Simulation summary

amorphous SiO2 with 4.1 OH per nm², reaction O-H* + MoO2Cl2 → O-MoO2Cl* + HCl at a full inhibitor layer of 1,2,4-triazole (bound by triazole + OH* → C2H2N3* + H2O; 3.4 per nm²), less one molecule per cell,, 1.45 nm² cell, gas at 10 Pa by transition-state theory on optB88-vdW//r2SCAN+rVV10 (remark: not checked against measurements; one patch of a glass that a learned potential made; the slab has a lower form; with estimated vibrations) => log10 of the net rate per site in s⁻¹, ignoring competing reactions (250 °C) 1.7, log10 of the net rate per site in s⁻¹, ignoring competing reactions (400 °C) 1.3, log10 of the net rate per site in s⁻¹, ignoring competing reactions (550 °C) 1.0